Simulation summary

one Cl atom on free-standing monolayer 1H-WSe2 with one Se vacancy in the upper face | transition-state theory on r2SCAN+rVV10 (remark: not checked against measurements; bonds of the sheet break open; the atom probably desorbs more easily than it passes; rough, by a factor of ten or more; no tunnelling) | log₁₀ of the TST rate in s⁻¹ for crossing the sheet, starting where a guest arriving from above lands, 25 °C -107.1 | log10 of the prefactor for crossing the barrier through the sheet in s⁻¹ (from where it lands from above, 25 °C) 12.5 | log₁₀ of the TST rate in s⁻¹ for crossing the sheet, starting where a guest arriving from above lands, 400 °C -40.4 | log10 of the prefactor for crossing the barrier through the sheet in s⁻¹ (from where it lands from above, 400 °C) 12.6
one Br atom on free-standing graphene with a divacancy rebuilt as three pentagons and three heptagons | transition-state theory on RPBE-D3(0) on r2SCAN+rVV10 geometries (remark: not checked against measurements; bonds of the sheet break open; the atom probably desorbs more easily than it passes; rough, by a factor of ten or more; no tunnelling) | decadic logarithm of the rate coefficient in s⁻¹ for surmounting the through-sheet barrier from the landing site at 25 °C -135.8 | decadic logarithm of the rate coefficient in s⁻¹ for surmounting the through-sheet barrier from the landing site at 400 °C -53.8